Calculated properties

GW (G₀W₀@r2SCAN) predicts that vanadium(III) oxide bromide (Pmmn, #59) has a calculated bandgap energy of 2.0 eV. HSE predicts that Pd3Pt4 (Immm) has a calculated bandgap energy of 0.0 eV. HSE gives K4ScPu3O8 (R-3m, #166) a calculated bandgap energy of 1.9 eV. r2SCAN+rVV10 gives bismuth trichloride (P-31m, #162) a calculated bandgap energy of 3.4 eV.